Calculated properties

A surface Ru atom (bonded to 9 Ru, and to O of the adsorbate; 1.2 Å below the adsorbate-free surface's top heavy atom) beside intact adsorbed EtCOOH on Ru(0001), with a quarter layer of O in hcp hollows (2×2) (coverage 0.99 per nm²) was studied in r²SCAN ΔSCF on r²SCAN+rVV10 geometries (remark: its lab check passed, but had no case like this), where its Ru 3d5/2 BE (vs. E_F, one-point calibration to experiment) equals 279.75 eV, its Ru 3d5/2 binding energy shift relative to the substrate peak equals -0.24 eV, its initial-state component of the Ru 3d5/2 binding energy shift with respect to the substrate line equals -0.20 eV and its final-state term of ΔE_B(Ru 3d5/2) relative to the substrate peak equals -0.04 eV.
A surface Ru atom (bonded to H, 6 Al and 4 Ru, and to P of the adsorbate; 0.1 Å above the adsorbate-free surface's top heavy atom; one of 2 alike) beside reacted PH3 (split into HP (on Ru) and 2 × H (on Ru)) on clean RuAl(110) surface (adsorbed at an areal density of 1.00/nm²) was studied in RPBE ΔSCF on r²SCAN+rVV10 geometries (remark: its lab check passed, but had no case like this; its calibration, in a metal, may not carry over; other products may be lower), where its Ru 3d5/2 BE (vs. E_F, one-point calibration to experiment) equals 279.23 eV.